trigonal In3GaAl2N6 in P3m1, no. 156, +2.4% (0001) biaxial strain | PET-OMAD-S (machine-learned potential) (remark: without LO-TO splitting) | top zone-centre optical mode 747 cm^-1
monoclinic InAlGa2TeSe3 in Cm, no. 8, (100)-plane biaxial strain: +1.6%, cell clamped out of plane | r²SCAN+D3(BJ) (remark: without LO-TO splitting) | top zone-centre optical mode 371 cm^-1
orthorhombic Nb5Cr in Cmmm, no. 65, -1.2% (010) biaxial strain | SevenNet-l3i5 (machine-learned potential) (remark: without LO-TO splitting) | top zone-centre optical mode 241 cm^-1
monoclinic CaRuCdH6 in Cm, no. 8 | r2SCAN (remark: without LO-TO splitting) | top zone-centre optical mode 1926 cm^-1
Cu2SiS3 in Cmc21, -3% biaxial strain in the (001) plane, other dimensions held | SevenNet-l3i5 (machine-learned potential) (remark: without LO-TO splitting) | top zone-centre optical mode 550 cm^-1
monoclinic Cd3ZnS3Te in Pm, no. 6, -1% (010) biaxial strain | HSE06 (remark: without LO-TO splitting) | top zone-centre optical mode 300 cm^-1
orthorhombic InAlB2P4 in Pmm2, no. 25 | LDA (remark: without LO-TO splitting) | top zone-centre optical mode 660 cm^-1
tetragonal nickel germanide (NiGe) in P4/nmm, no. 129, -1.5% (110) biaxial strain | PBEsol (remark: without LO-TO splitting) | top zone-centre optical mode 308 cm^-1
Cd3Zn3S2Se4 in P3m1 | PBEsol (remark: without LO-TO splitting) | top zone-centre optical mode 300 cm^-1
tetragonal Ta2WMo in P4/mmm, no. 123 | EAM (force field) (remark: without LO-TO splitting) | top zone-centre optical mode 209 cm^-1
tetragonal Pd5In7 in I4mm, no. 107 | PBEsol (remark: without LO-TO splitting) | top zone-centre optical mode 208 cm^-1
orthorhombic Ga3AlSb2As2 in Fmm2, no. 42 | HSE06 (remark: without LO-TO splitting) | top zone-centre optical mode 337 cm^-1
cubic Ta3Au in Pm-3n, no. 223, in the unit cell of Hf3Au | r2SCAN (remark: without LO-TO splitting) | top zone-centre optical mode 192 cm^-1
tetragonal CaSr3S4 in P4/mmm, no. 123 | LDA (remark: without LO-TO splitting) | top zone-centre optical mode 286 cm^-1
ThSi2-type yttrium disilicide, -1.5% (110) biaxial strain | r2SCAN (remark: without LO-TO splitting) | top zone-centre optical mode 443 cm^-1
tetragonal NbPd2 in I4/mmm, no. 139 | HSE06 (remark: without LO-TO splitting) | top zone-centre optical mode 217 cm^-1
rhombohedral FeAsF6 in R-3, no. 148 | HSE06 (remark: not the ground state; without LO-TO splitting) | top zone-centre optical mode 597 cm^-1
orthorhombic Ga3GeSe2 in Immm, no. 71 | r2SCAN (remark: without LO-TO splitting) | top zone-centre optical mode 179 cm^-1
orthorhombic germanium telluride (GeTe) in Cmcm, no. 63 | vdW-DF-C09 (remark: doubtful: it relaxed to a cell whose proportions differ from the given one's by over 8%; without LO-TO splitting) | top zone-centre optical mode 267 cm^-1; vs lab value: GeTe (rhombohedral, R3m): highest zone-centre phonon = 122 cm⁻¹ (A1 mode, Raman)
orthorhombic Sn7C in Pmm2, no. 25, ε = +1.5% along [001], all other strain components zero | PBEsol (remark: without LO-TO splitting) | top zone-centre optical mode 481 cm^-1
monoclinic In3GaAlP5 in Cm, no. 8, P = 4 GPa | r2SCAN (remark: without LO-TO splitting) | top zone-centre optical mode 452 cm^-1
trigonal IrAg2CuAl4 in P3m1, no. 156 | SevenNet-0 (machine-learned potential) (remark: without LO-TO splitting) | top zone-centre optical mode 332 cm^-1
tetragonal IrNi4 in I4/m, no. 87 | r2SCAN (remark: without LO-TO splitting) | top zone-centre optical mode 254 cm^-1
orthorhombic Mg4Sc4ZnCu in Cmmm, no. 65 | r2SCAN (remark: without LO-TO splitting) | top zone-centre optical mode 268 cm^-1